α-cristobalite SiO2(101) with 4.9 single silanols per nm², band of the bend of OH bonded to Si (mixed with the bend of CH bonded to two C and Ru; 2 modes per cell) at the reacting site after the step O-H* + Ru(EtCp)(dmpd) → O-Ru(EtCp)* + Hdmpd (dmpd = 2,4-dimethylpentadienyl), 1.6 nm² cell | r²SCAN+rVV10 (remark: not checked against measurements; the product may have lower forms) | surface-normal component of the infrared intensity per cell: 34 km/mol
amorphous Si3N4 with 4.3 NH2 and 4.3 NH per nm², band of the antisymmetric N-H stretch of hydrogen-bonded NH2 bonded to Si (one mode per cell), 1.2 nm² cell | r²SCAN+rVV10 (remark: not checked against measurements; one small patch, and a learned potential made the glass) | surface-normal component of the infrared intensity per cell: 0.9 km/mol
hydroxyl-terminated monoclinic HfO₂(1̄11) with 2.3 terminal and 2.3 bridged OH per nm², band of the antisymmetric Hf-O stretch of O bonded to two Hf (mixed with the skeletal bend at Hf bonded to seven O; one mode per cell) at the reacting site before the step (O)2HfCl2* + H2O → (O)2HfCl(OH)* + HCl (earlier: HfCl4 binds at O-H and loses Cl as HCl, then the grafted group loses Cl as HCl to another O-H), 1.3 nm² cell | GGA-PBEsol (remark: not checked against measurements; rough, from few k-points) | sum of the two in-plane components of the infrared intensity per cell: 410 km/mol
bare Mo(110) surface, band of the antisymmetric C-H stretch of CH2 bonded to C and S (mixed with the antisymmetric C-H stretch of CH3 bonded to C; one mode per cell) at the reacting site after the step EtSH → SEt* + H* (EtSH dissociates at a bond to H), 1.1 nm² cell | rev-vdW-DF2 (remark: not checked against measurements; the product may have lower forms) | surface-normal component of the infrared intensity per cell: 0.1 km/mol
GaAs(100)-(2×2), ending in As dimers with one H each, band of the bend of AsH bonded to As and two Ga (the higher in wavenumber of 2 such; 4 modes per cell), 1.3 nm² cell | GGA-PBEsol (remark: not checked against measurements) | surface-normal component of the infrared intensity per cell: 0.2 km/mol
bare AlN(10-10), band of the antisymmetric N-C stretch of CH3 bonded to N (mixed with the skeletal bend at Al bonded to four N; one mode per cell) at the reacting site after the step SiMe3(NMe2) → SiMe3* + NMe2*, 0.9 nm² cell | rev-vdW-DF2 (remark: not checked against measurements; the product may have lower forms) | surface-normal component of the infrared intensity per cell: 0.2 km/mol
Si(100)-(2×1)-H phase with all dimers doubly occupied as H–Si–Si–H, band of the antisymmetric deformation of CH3 bonded to C (2 modes per cell) at the reacting site after the step Si-H* + Hf(NEtMe)4 → Si-NEtMe* + HfH(NEtMe)3, 1.2 nm² cell | GGA-PBEsol (remark: not checked against measurements; the product may have lower forms) | surface-normal component of the infrared intensity per cell: 6.2 km/mol
bilayer-stepped, H-terminated 4H-SiC(0001), band of the Si-H stretch of SiH bonded to three C (one mode per cell) at the reacting site before the step H* + H* → H2(g) (at an atom of a step's edge and the lower terrace's nearest (C-H and Si-H); with very narrow terraces), 2.6 nm² cell | rev-vdW-DF2 (remark: not checked against measurements) | surface-normal component of the infrared intensity per cell: 11 km/mol
Ge(100)-(2×1), with one H on each dimer atom, band of the Ge-H stretch of GeH bonded to three Ge (one mode per cell) at the reacting site before the step Ge-H* + SiMe3(NMe2) → Ge-NMe2* + SiHMe3, 1.3 nm² cell | r²SCAN+rVV10 (remark: not checked against measurements; this method's intensities are noisy on Si and Ge, and weak ones by twofold or more) | surface-normal component of the infrared intensity per cell: 28 km/mol
hydroxyl-covered (0001) face of alpha-Al₂O₃ with 15.3 bridged OH groups/nm², band of the antisymmetric Si-C stretch of CH3 bonded to Si (mixed with the rock of CH3 bonded to Si; 2 modes per cell) at the reacting site after the step O-H* + SiMe3Cl → O-SiMe3* + HCl, 1.4 nm² cell | HSE06-D3(BJ) (remark: not checked against measurements; the product may have lower forms) | surface-normal component of the infrared intensity per cell: 0.5 km/mol
otherwise H-saturated 2×1 Si₀.₅Ge₀.₅(001) surface, band of the antisymmetric deformation of SiH3 bonded to Si (4 modes per cell) at the reacting site after the step Si2H6(g) → SiH3* + SiH3* (at the two atoms of one dimer (bare Si and bare Si)), 2.5 nm² cell | rev-vdW-DF2 (remark: not checked against measurements; the product may have lower forms) | surface-normal component of the infrared intensity per cell: 5.4 km/mol
bare Ru(0001) surface, band of the Ru-O stretch of O bonded to Mo and Ru (the lower in wavenumber of 2 such; one mode per cell) at the reacting site after the step MoO2Cl2 → MoO2Cl* + Cl*, 1.0 nm² cell | rev-vdW-DF2 (remark: not checked against measurements; the product may have lower forms) | surface-normal component of the infrared intensity per cell: 0.1 km/mol